{"compound": "bilayer of GaSe-type GaInTe2 (Te-Ga-In-Te from the bottom) on GaSe-type GaInTe2 (Te-In-Ga-Te from the bottom) in AbbA CbbC stacking", "system": "stacking written from the bottom layer up, anion sites capitalized", "method": "HSE06-D3(BJ) on r²SCAN+rVV10 geometries", "remark": "not checked against measurements; sensitive to the layer spacing, which this method didn't relax", "energy relative to AbbA BaaB stacking [meV per unit cell]": -19.01}